Computed values

orthorhombic antiperovskite Sr3SiO by r2SCAN+rVV10 => vibrational Helmholtz energy A_vib at 50 K 31 meV/atom, vibrational Helmholtz energy A_vib at 100 K 26 meV/atom, vibrational Helmholtz energy A_vib at 200 K 6 meV/atom, vibrational Helmholtz energy A_vib at 298 K -26 meV/atom, vibrational Helmholtz energy A_vib at 600 K -164 meV/atom, vibrational Helmholtz energy A_vib at 1000 K -407 meV/atom
Al5O3N3 in Pmm2, No. 25, at T = 600 K by DFT-r2SCAN => cubic anharmonicity of the forces at classical thermal amplitudes as a percentage of the harmonic term 18, percentage share of four-phonon interactions in the scattering of heat-conducting phonons 10, Wigner coherence term as a percentage of total κ_L 1
MgGeAs2 in I-42d, No. 122 by DFT-r2SCAN => dE_g/dT at room temperature -0.48 meV/K, zero-point renormalization of the band gap -75 meV, band gap renormalization at room temperature -174 meV, ΔE_g (0 K → 300 K) -99 meV, mean optical dielectric constant 10.00
BaSr(CO3)2 in C2/c, No. 15, at T = 300 K by DFT-r2SCAN => frequency at 50% cumulative lattice thermal conductivity 41 1/cm, frequency at 90% cumulative lattice thermal conductivity 114 1/cm